[DFT (r2SCAN)] orthorhombic Al2CTe [Pna21, No. 33]: calculated minimum direct band gap = 1.90 eV
[hybrid DFT (HSE06)] triclinic SnNH3ICl [P1, No. 1]: calculated minimum direct band gap = 3.46 eV
[hybrid DFT (HSE06)] tetragonal HfBa2O4 [I4/mmm, No. 139]: calculated minimum direct band gap = 5.07 eV, D_calc = 7.36 g/cm^3, signed distance to the hull of all other phases (positive above) = -11 meV/atom
[hybrid DFT (HSE06)] orthorhombic Sc2LaBaTlSe2S4 [Cmmm, No. 65]: calculated minimum direct band gap = 1.97 eV
[hybrid DFT (HSE06)] Lu2IBr5 [R3m]: calculated minimum direct band gap = 4.85 eV
[hybrid DFT (HSE06)] monoclinic Ru2Y5O12 [C2/m, No. 12]: calculated minimum direct band gap = 2.25 eV
[hybrid DFT (HSE06)] Si13F42 [Pm]: calculated minimum direct band gap = 3.14 eV, D_calc = 1.73 g/cm^3, signed distance to the hull of all other phases (positive above) = 51 meV/atom
[hybrid DFT (HSE06)] tetragonal SnPtO4 [I4/m, No. 87]: calculated minimum direct band gap = 3.32 eV